Formula & System & Theory & Remark & Charge state stable throughout the band gap of amorphous InGa$_3$Zn$_2$O$_8$ [e] \\
\hline
extra Zn atom at an interstitial site near the amorphous Al$_2$O$_3$/amorphous InGa$_3$Zn$_2$O$_8$ interface & 4.8 Å into the amorphous Al2O3 from interface 2, bonded to 4 O at charge +2 & HISS & one site in one model; shallow levels aren't counted & 2 \\